Calculated properties

According to r2SCAN, Ge₅C₃ in Cm ((001)-plane biaxial strain: +2%) has a DOS near E_F (about ±0.2 eV) of 0.069 states/eV per atom, a strain energy per atom of 8.633 meV atom⁻¹ and an average of the two in-plane principal stresses (tension taken as positive) of 4.707 GPa.
According to HSE06, AuCu₂Sn in I4̄m2 has a DOS near E_F (about ±0.2 eV) of 0.209 states/eV per atom.
According to rSCAN, Hf₂Ti₂O in P4/mmm (uniaxially strained by +2% along [110], zero transverse strain) has a DOS near E_F (about ±0.2 eV) of 0.709 states/eV per atom, a strain energy per atom of 4.656 meV atom⁻¹ and a uniaxial stress (tension positive) of 5.071 GPa.
According to WC, TaRh in P4/mmm has a DOS near E_F (about ±0.2 eV) of 0.763 states/eV per atom and a ⟨v_F⟩ of 6.110 10⁵ m/s.